| Formula | Symmetry | System | Theory | Result |
|---|---|---|---|---|
| hexagonal NbZrN$_2$ | P-6 | - | PBEsol | DOS within ~0.4 eV of E$_F$ 0.424 states/eV per atom; G$_{VRH}$ 136.1 GPa; aggregate Young's modulus Y (VRH) 348.0 GPa; C$_{11}$ 429.3 GPa; C$_{12}$ 191.0 GPa; C$_{13}$ 150.8 GPa |
| Mn2Al | Fmmm | - | PBEsol+SOC | DOS within ~0.4 eV of E$_F$ 0.808 states/eV per atom |
| monoclinic Zn$_4$Pt$_4$AgCuLa$_2$ | P2/m | - | vdW-DF3-opt1 | DOS within ~0.4 eV of E$_F$ 0.435 states/eV per atom; mixing energy relative to LaAgPt$_2$Zn$_2$ and LaCuPt$_2$Zn$_2$ in the Cccm structure 0.339 meV per atom |
| monoclinic Sn$_2$Ir$_2$Cu | C2/m | - | r2SCAN | DOS within ~0.4 eV of E$_F$ 0.477 states/eV per atom; largest normal-mode wavenumber at the simulation cell's Brillouin-zone center 207.0 cm⁻¹ |
| monoclinic Pt$_2$NbTaS$_6$Se$_2$ | Cm | -4.5% (001) biaxial strain | rMS-RPBEl | DOS within ~0.4 eV of E$_F$ 0.367 states/eV per atom |
| orthorhombic InSb | Cmcm | +1.2% (010) biaxial strain | r2SCAN+D3(BJ) | DOS within ~0.4 eV of E$_F$ 0.387 states/eV per atom |
| orthorhombic Pd$_4$Ba$_4$Te$_3$Se | Imm2 | +1% (010) biaxial strain | BEEF-vdW | DOS within ~0.4 eV of E$_F$ 0.072 states/eV per atom |
| monoclinic ordered Mo$_{2.5}$W$_{0.5}$Pt | C2/m | - | PBEsol | DOS within ~0.4 eV of E$_F$ 0.829 states/eV per atom; G$_{VRH}$ 110.8 GPa; aggregate Young's modulus Y (VRH) 294.2 GPa; largest normal-mode wavenumber at the simulation cell's Brillouin-zone center 232.6 cm⁻¹; mixing energy relative to Mo$_3$Pt and W$_3$Pt in the P2/m structure -3.553 meV per atom; ν$_{VRH}$ 0.327 |